Calculated properties

clean Ru(0001), reaction Hf(NMe2)4 → C8H23HfN4* + H* (by C-H scission; Hf(NMe2)4 = tetrakis(dimethylamido)hafnium) at a full inhibitor layer of benzenethiol (bound by PhSH → C6H5S* + ½ H2; 1.9 per nm²), simulation cell cross-section 1.57 nm² by rev-vdW-DF2//r2SCAN+rVV10 (remark: not checked against measurements; the inhibitors move aside, over an unknown barrier) -> transition-state energy (relative to the separated reactants) 0.04 eV, activation barrier (from the adsorbed state) 0.76 eV, shift of the transition-state energy by the inhibitor (inhibited less uninhibited surface, each at its best site) 2.87 eV, reaction energy (from the separated reactants to the adsorbed products) -0.24 eV
clean Cu(111), reaction [C2H5O]* + Hf(NMe2)4 → NMe2* + [C2H5O]Hf(NMe2)3 (Hf(NMe2)4 = tetrakis(dimethylamido)hafnium) at a full inhibitor layer of ethanol (bound by EtOH → C2H5O* + ½ H2; 4.7 per nm²), simulation cell cross-section 1.48 nm² by optB88-vdW//r2SCAN+rVV10 (remark: not checked against measurements; from a constrained structure, not a true saddle; the top may be a constrained point on the way into the layer) -> transition-state energy (relative to the separated reactants) -0.17 eV
Mo(110) surface covered by half a monolayer of oxygen on triply coordinated sites in a (2×1) pattern, reaction HfCl4 → HfCl3* + Cl* at a full inhibitor layer of butanethiol (bound by BuSH → C4H9S* + ½ H2; 5.0 per nm²), less one molecule per cell,, simulation cell cross-section 1.82 nm² by r2SCAN+rVV10 (remark: not checked against measurements; the inhibitors move aside, over an unknown barrier; the reference layer relaxed to a lower form; the top may be a constrained point on the way into the layer) -> transition-state energy (relative to the separated reactants) -0.52 eV
TiN(111), with a full layer of O in the places of the next N, and H on one O in three, reaction O-H* + Hf(NMe2)4 → O-Hf(NMe2)3* + HNMe2 (Hf(NMe2)4 = tetrakis(dimethylamido)hafnium) at a full inhibitor layer of 3-hexyne (bound by hexyne + H* → C6H11*; 3.1 per nm²), 1.62 nm² cell by r2SCAN+rVV10 (remark: not checked against measurements; from a constrained structure, not a true saddle) -> transition-state energy (relative to the separated reactants) 4.83 eV, activation barrier (from the adsorbed state) 5.53 eV
OH-terminated amorphous Al2O3 (7.2 OH nm⁻²), reaction [C2H5S2]* + MoCl5 → Cl* + [C2H5S2]MoCl4 at a full inhibitor layer of 1,2-ethanedithiol (bound by ethanedithiol + OH* → C2H5S2* + H2O; 2.7 per nm²), simulation cell cross-section 1.11 nm² by HSE06-D3(BJ)//r2SCAN+rVV10 (remark: not checked against measurements; an unconfirmed saddle; one patch of a glass that a learned potential made; the slab has a lower form) -> transition-state energy (relative to the separated reactants) -1.25 eV, activation barrier (from the adsorbed state) 0.24 eV
bare W(110), reaction Si2Cl6 → Si2Cl5* + Cl* at a full inhibitor layer of butanethiol (bound by BuSH → C4H9S* + ½ H2; 6.1 per nm²), 1.48 nm² cell by rev-vdW-DF2//r2SCAN+rVV10 (remark: not checked against measurements; from a constrained structure, not a true saddle; the inhibitors move aside, over an unknown barrier) -> transition-state energy (relative to the separated reactants) 6.69 eV, activation barrier (from the adsorbed state) 7.00 eV, shift of the transition-state energy by the inhibitor (inhibited less uninhibited surface, each at its best site) 7.23 eV
amorphous HfO2 with 6.7 OH per nm², reaction O-H* + Hf(NMe2)4 → O-Hf(NMe2)3* + HNMe2 (Hf(NMe2)4 = tetrakis(dimethylamido)hafnium) at a full inhibitor layer of isopropanol (bound by iPrOH + OH* → C3H7O* + H2O; 5.0 per nm²), 1.19 nm² cell by optB88-vdW//r2SCAN+rVV10 (remark: not checked against measurements; from a constrained structure, not a true saddle; one patch of a glass that a learned potential made) -> transition-state energy (relative to the separated reactants) 3.42 eV, activation barrier (from the adsorbed state) 4.41 eV, shift of the transition-state energy by the inhibitor (inhibited less uninhibited surface, each at its best site) 5.43 eV
OH-terminated amorphous SiO2 (4.1 OH nm⁻²), reaction O-H* + LaCp3 → O-La(C5H5)2* + CpH (LaCp3 = tris(cyclopentadienyl)lanthanum) at a full inhibitor layer of (dimethylamino)trimethylsilane (bound by SiMe3(NMe2) + H* → SiC3H9* + C2H7N; 2.8 per nm²), simulation cell cross-section 1.45 nm² by rev-vdW-DF2//r2SCAN+rVV10 (remark: not checked against measurements; a spectator ligand has slipped on or left its metal; one patch of a glass that a learned potential made; the slab has a lower form) -> transition-state energy (relative to the separated reactants) 2.22 eV, shift of the transition-state energy by the inhibitor (inhibited less uninhibited surface, each at its best site) 2.95 eV, reaction energy (from the separated reactants to the adsorbed products) 1.82 eV
Si(100)-(2×1):NH2,H (one pair per dimer, NH2 confined to one side of the dimer row), reaction [C4H9S]* + MoCl5 → Cl* + [C4H9S]MoCl4 at a full inhibitor layer of butanethiol (bound by BuSH + NH2* → C4H9S* + NH3; 3.4 per nm²), less one molecule per cell,, simulation cell cross-section 1.18 nm² by HSE06-D3(BJ)//r2SCAN+rVV10 (remark: not checked against measurements; an unconfirmed saddle) -> transition-state energy (relative to the separated reactants) -0.24 eV, activation barrier (from the adsorbed state) 1.02 eV
NH2/NH-terminated amorphous Si3N4 (4.3 NH2/nm², 4.3 NH/nm²), reaction [C8H17O3P]H* + HfCp(NMe2)3 → [C8H17O3P]Hf(C5H5)(NMe2)2* + HNMe2 (HfCp(NMe2)3 = (cyclopentadienyl)tris(dimethylamido)hafnium) at a full inhibitor layer of octylphosphonic acid (bound by OctPO3H2 + NH2* → PC8H18O3* + NH3; 4.3 per nm²), simulation cell cross-section 1.16 nm² by HSE06-D3(BJ)//r2SCAN+rVV10 (remark: not checked against measurements; from a constrained structure, not a true saddle; its edge-sharing tetrahedra may be unusually reactive; one patch of a glass that a learned potential made; the slab has a lower form) -> transition-state energy (relative to the separated reactants) 5.30 eV, activation barrier (from the adsorbed state) 5.92 eV
wurtzite CoO(0001) with 5.7 bridging OH per nm² (a model of native cobalt oxide), reaction C3H9OSi* + H2O → C3H10OSi + OH* at a full inhibitor layer of (dimethylamino)trimethylsilane (bound by SiMe3(NMe2) + H* → SiC3H9* + C2H7N; 2.8 per nm²), simulation cell cross-section 1.40 nm² by optB88-vdW//r2SCAN+rVV10 (remark: r2SCAN+rVV10 missed its lab check on layers' densities and losses; a higher saddle may lie on the way; the saddle may be that of another motion; the top comes before the co-reactant splits; this method nearly closes the oxide's gap) -> transition-state energy (relative to the separated reactants) 0.26 eV
hydroxylated (0001) face of hexagonal La2O3 at an areal OH density of 10.0 nm⁻², reaction [C6H6N]* + MoCl5 → Cl* + [C6H6N]MoCl4 at a full inhibitor layer of aniline (bound by aniline + OH* → C6H6N* + H2O; 3.3 per nm²), less one molecule per cell,, simulation cell cross-section 1.20 nm² by rev-vdW-DF2//r2SCAN+rVV10 (remark: not checked against measurements; the slab has a lower form; the surface has many forms, and lower ones may exist) -> transition-state energy (relative to the separated reactants) -0.91 eV, reaction energy (from the separated reactants to the separated products) -1.35 eV